Ga-Zn-O in the amorphous phase (Ga:Zn at. ratio 1:2), Zn atom (bonded to 4 O; 2.86 Å from the defect) at an O vacancy (charge +2; the missing O was bonded to 1 Ga and 3 Zn; nearest metals Zn at 2.1 Å, Ga at 2.3 Å, Zn at 2.5 Å, Zn at 2.7 Å and Zn at 2.9 Å)
functional: r2SCAN meta-GGA
remark: not checked against measurements; a learned potential made the glass; includes a lasting rearrangement of the glass; without the cell's charged background, about 0.2 eV higher per unit of positive charge; with the core hole its sign may differ
initial-state contribution to the Zn 1s binding energy shift from the average over Zn atoms in the defect-free film: 0.57 eV
initial-state contribution to the Zn 1s binding energy shift, referenced to the same atom with no defect present: 0.21 eV

amorphous InGaZnO4, Zn atom (bonded to 4 O; 3.80 Å from the defect) at an O vacancy with one H 2.2 Å away (charge -1; as H on metal; the missing O was bonded to 1 In, 1 Ga and 1 Zn; the metals nearest to the vacant site are In at 1.6 Å, Ga at 1.7 Å, Zn at 2.5 Å, Zn at 2.7 Å and Ga at 3.7 Å)
functional: r2SCAN meta-GGA
remark: not checked against measurements; a learned potential made the glass; metals trap two of the electrons, and in HSE06 such forms are almost never as stable as charge +1; without the cell's charged background, about 0.2 eV higher per unit of positive charge; with the core hole its sign may differ
initial-state contribution to the Zn 1s binding energy shift from the average over Zn atoms in the defect-free film: 0.07 eV
initial-state contribution to the Zn 1s binding energy shift, referenced to the same atom with no defect present: 0.06 eV